According to r2SCAN molecular dynamics, the recoil ejection of H from the surface of AlN(10-10):NH2,H (NH2 on each top Al, H on each top N) (outermost H atom with 1 H-N bond to the surface, 5.518 eV recoil along the outward surface normal, 0.93 nm² cell, 0 K, single trajectory) has an out-of-plane kinetic energy of the hydrogen atom at 1.77 fs of 3.54 eV, an out-of-plane kinetic energy of the hydrogen atom at 4.25 fs of 1.24 eV, an out-of-plane kinetic energy of the hydrogen atom at 9.01 fs of 0.38 eV, an out-of-plane kinetic energy of the hydrogen atom at 15.47 fs of 0.25 eV and an out-of-plane kinetic energy of the hydrogen atom at 22.55 fs of 0.23 eV. At the r2SCAN molecular dynamics level, the recoil ejection of H from the surface of initially bare Mo(110), then modified (added H: 28.6 per nm²) (kick along the outward normal to the H atom, which has 1 H-Mo bond to the surface and is outermost, 0.84 nm² cell at 0 K, one trajectory after a recoil of 2.838 eV) shows an out-of-plane kinetic energy of the hydrogen atom at 2.45 fs of 1.93 eV, an out-of-plane kinetic energy of the hydrogen atom at 5.79 fs of 0.79 eV, an out-of-plane kinetic energy of the hydrogen atom at 10.91 fs of 0.33 eV, an out-of-plane kinetic energy of the hydrogen atom at 18.14 fs of 0.16 eV, an out-of-plane kinetic energy of the hydrogen atom at 28.68 fs of 0.11 eV and an out-of-plane kinetic energy of the hydrogen atom at 40.38 fs of 0.09 eV.